bare Rh(111) slab, C atom (in C5H7O2; bonded to H and 2 C, and to Rh of the surface) of the adsorbed product of the step Cu(acac)2 → Cu(acac)* + acac*, surface concentration Γ = 1.01 nm⁻²; r2SCAN on r2SCAN+rVV10 geometries (remark: the product may have lower forms); Bader charge of C (ground state): -0.11 e; Bader charge of C (with the core hole, counting its charge): -1.14 e; adsorbate's gain of Bader electrons with the core hole (which overstates the charge transfer): 0.89